{"formula": "Hf₃O₈Rb₂", "sg": "#2", "xc": "hybrid DFT (HSE06)", "electronic permittivity": 3.03, "lowest optical vibration at Γ [cm⁻¹]": 47, "highest vibration at Γ, with the longitudinal shift [cm⁻¹]": 964}
{"formula": "Al₆Be₅O₁₄", "sg": "#4", "xc": "a fit to the RPA's screening (on r²SCAN's bands)", "inverse range of the screening [Å⁻¹]": 1.50}
{"formula": "copper pyrovanadate (Cu₂V₂O₇)", "sg": "#14", "lab value": "Cu2V2O7 (β (ziesite), C2/c): density 3.86 g/cm³ (measured specific gravity, synthetic)", "xc": "r²SCAN+U", "density [g/cm³]": 4.37, "energy above competing phases [meV/atom]": 21}
{"formula": "wurtzite-derived cadmium tin nitride", "xc": "r²SCAN+rVV10", "density [g/cm³]": 6.96, "energy above competing phases [meV/atom]": 73, "cohesive energy [eV/atom]": 3.55}
{"formula": "Mn3Si", "sg": "I4/mmm", "lab value": "Mn3Si (D0_3, Fm-3m): ordered moment 0.19 μB (for Mn, 4.2 K, B/D sites)", "xc": "DFT (r2SCAN)", "largest atomic moment [μB]": 3.33, "magnetisation [T]": 0.26, "size of the spin polarisation at Fermi level [%]": 77, "lead of parallel spins over the best other order [meV per magnetic atom]": -159}
{"formula": "N₂TaTi (101̄1) surface", "sg": "#194", "xc": "DFT (r2SCAN)", "work function [eV]": 3.4}
{"formula": "CdSb₂", "sg": "#14", "xc": "r²SCAN+rVV10", "lattice thermal conductivity in its best direction at 300 K by the Boltzmann equation in r2SCAN [W/(m K)]": 3.21}
{"formula": "Fe₂MgO₆Pd", "sg": "#33", "xc": "r²SCAN+U", "shear modulus [GPa]": 54, "Young's modulus [GPa]": 143}
{"formula": "LiSnBi2Sb", "sg": "R-3m", "xc": "r²SCAN+rVV10", "shear modulus [GPa]": 22, "Young's modulus [GPa]": 54}
{"formula": "AlPdSi (311) surface", "sg": "#216", "xc": "DFT (r2SCAN)", "surface energy [J/m2]": 1.5}
{"formula": "Na2Mg3F8", "sg": "C2/m", "xc": "r²SCAN+rVV10", "calculated band gap [eV]": 7.6}
{"formula": "Ni2Cu8Al", "sg": "I4/mmm", "xc": "DFT (r2SCAN)", "density [g/cm³]": 8.63, "energy above competing phases [meV/atom]": 31, "cohesive energy [eV/atom]": 4.11, "states at Fermi level [per eV per atom]": 0.29}